First-principles data

- InGaZnO$_{4}$ in the amorphous phase, O atom (bonded to 1 In, 1 Ga and 2 Zn; 2.78 Å from the defect) at an O vacancy holding one H (charge -1; as H on metal; the missing O was bonded to 1 In and 3 Zn; nearest metals In at 1.4 Å, Zn at 2.2 Å, Zn at 2.4 Å, Zn at 3.0 Å and In at 3.2 Å): HSE06 on r²SCAN geometries (remark: such values missed their lab check; a learned potential made the glass; metals trap two of the electrons, and in HSE06 such forms are almost never as stable as charge +1; includes a lasting rearrangement of the glass) quadrupole coupling C_Q of ¹⁷O 3.88 MHz
- PtSi(011) surface reaction cyclo[CH$_{2}$CH$_{2}$CH$_{2}$CH$_{2}$CH$_{2}$CH$_{2}$CH$_{2}$CH]* → cyclo[CH$_{2}$CH$_{2}$CH$_{2}$CH$_{2}$CH$_{2}$CH$_{2}$CHCH]* + H* (silicon termination, unit cell with b < a < c): harmonic transition-state theory on rev-vdW-DF2 (remark: this method missed its lab check on barriers) log10 of the forward rate constant in s⁻¹ (200 °C) 1.9, log10 of the forward rate constant in s⁻¹ (300 °C) 3.9, log10 of the forward rate constant in s⁻¹ (400 °C) 5.2, log10 of the backward rate constant in s⁻¹ (300 °C, per site at unit coverages) 1.6
- the reaction CH3C(CH2)NH2* → CH3C(CH)NH2* + H* on Co(0001): rev-vdW-DF2 (remark: this method missed its lab check) activation barrier from the adsorbed reactant 0.40 eV, energy of the transition state relative to the gas-phase reactant -1.13 eV
- amorphous Ta2O5 with 4.7 OH per nm², bis(ethylcyclopentadienyl)ruthenium adsorbed on a full inhibitor layer of butanethiol (bound by BuSH + OH* → C4H9S* + H2O; 3.1 per nm²), 1.27 nm² cell: rev-vdW-DF2//r²SCAN+rVV10 (remark: not checked against measurements; one patch of a glass that a learned potential made; the slab has a lower form) molecular adsorption energy (negative if bound) -0.71 eV